First-principles data

amorphous organosilicate dielectric (SiCOH) containing one -CH3 group per silicon atom (simulated as Si22C22O33H66), reaction Si-CH3 + CH3OH → Si-OCH3 + CH4 of one molecule with one Si-CH3 bond, average of 3 typical bonds by r2SCAN+rVV10 (remark: barely checked against measurements; the glass is a bond-switching model; probably about 0.2 eV too low, to judge by coupled cluster on molecules) => transition-state energy (relative to the free gas and the empty glass) 1.86 eV, activation barrier (from the molecule's lowest state beside the bond) 2.07 eV
TiO2 (P42/mnm), rutile-type structure, in tension along [110], other stresses relaxed by HSE06 on r2SCAN geometries (remark: past the first instability in r2SCAN; on a coarse k-mesh that may miss the band edges) => band gap (at r2SCAN's highest stress) 3.35 eV
monoclinic ZrO2, substitutional bismuth impurity at the zirconium site (Bi_Zr), charge 0, spin 1/2, about C1 symmetry, nucleus: O with 3 Zr at 2.13 to 2.26 Å and 1 Bi at 2.35 Å, 2.35 Å from the atom with the most spin by r2SCAN on HSE06 geometries (remark: this charge is never the stable one) => quadrupole coupling eQVzz/h of ¹⁷O -2.05 MHz, net spin on the atom (in its Voronoi cell) 0.061 electrons
Si vacancy (V_Si) near the SiO2/4H-SiC(11-20) interface, 0.7 Å into 4H-SiC from interface 1, site bonded to 3 C + 1 O by hybrid DFT (HSE06) (remark: one site in one model; a metastable level; the defect moves or rebonds away from this site; includes a wider rearrangement of the stack; this method missed its lab check) => vertical level above valence band of 4H-SiC (charge +1 to 0) 3.38 eV, relaxation energy after the vertical transition (charge +1 to 0) 0.30 eV, vertical level above valence band of 4H-SiC (charge 0 to +1) 2.38 eV, relaxation energy after the vertical transition (charge 0 to +1) 0.70 eV, mass-weighted displacement ΔQ between the charge states (+1/0) 2.0 amu^½ Å
aqueous-phase reaction in which HO2⁻ oxidizes the Ge-Ge bond of the germanium model cluster Ge(OH)F2-GeH3, stepwise oxidation mechanism, 3 additional explicit waters, etchant concentration 1 mol/L by LC-ωPBE-D3(BJ)/SMD//B3LYP-D4 (remark: this method missed its lab check) => Gibbs energy of the reactant complex relative to the separated reactants (25 °C) -9.5 kJ/mol, Gibbs energy of the first transition state relative to the separated reactants (Ge-O forms and Ge-Ge breaks, 25 °C) 26.6 kJ/mol, Gibbs energy of the intermediate relative to the separated reactants (with the bond broken and nothing in its place, 25 °C) -9.5 kJ/mol, Gibbs energy of the second transition state relative to the separated reactants (Ge-O forms and O-O breaks, 25 °C) 91.8 kJ/mol, Gibbs energy of the product complex relative to the separated reactants (25 °C) -421.4 kJ/mol
Mo(N(CH3)2)4* → Mo(CH3NCH2)(N(CH3)2)3* + H* on Al-precovered Mo(321) (5.4 Al/nm²), in-plane cell area 1.67 nm² by r2SCAN+rVV10//rev-vdW-DF2 (remark: the same calculation in rev-vdW-DF2 missed its lab check on clean surfaces' barriers; the clean surface was searched harder than the layer) => energy of the transition state less that on the clean surface, both relative to the gas 1.46 eV
reaction Ni(acac)2* → Ni(acac)* + acac* on Al/Ni-terminated NiAl(110) precovered with 3.0 C2H5 per nm², 1.64 nm² cell, acac: acetylacetonate by harmonic transition-state theory on RPBE//rev-vdW-DF2 (remark: the path may rise further; only an estimate, as no saddle converged; may be too fast, as any rise to the separated fragments isn't counted; the reactant is unbound in this method, so this means little) => log10 of the forward rate constant in s⁻¹ (200 °C) 2.5, log10 of the forward rate constant in s⁻¹ (300 °C) 4.1, log10 of the forward rate constant in s⁻¹ (400 °C) 5.2
a shorted capacitor of tetragonal (P4mm) PbZr0.5Ti0.5O3 (001) between Au(001) electrodes, 16 cation planes thick, ending in (Zr,Ti)O2 below and PbO above, ordered alloy, fcc Au strained to fit the film, abrupt single-domain model by PBEsol on r2SCAN+rVV10 geometries (remark: not checked against measurements; sensitive to the k-mesh) => difference between the polarities in the two interfaces' mean electron barrier (polarized up minus down) -0.08 eV